| formula | symmetry | functional | result |
|---|---|---|---|
| Sr2Al3Sn | R-3m, no. 166 | r²SCAN | 3p-projected electron count per Al site in the occupied bands 2.4; Al 3p-band center vs. E_F (occupied states) -2.72 eV; 5s-projected electron count per Sn site in the occupied bands 1.5; Sn 5s-band center vs. E_F (occupied states) -7.25 eV; 5p-projected electron count per Sn site in the occupied bands 3.3; Sn 5p-band center vs. E_F (occupied states) -2.51 eV |
| Na15Pb4 | I-43d | r²SCAN | real part of the relative permittivity at 633 nm -3.7; ε_2 at 633 nm 17 |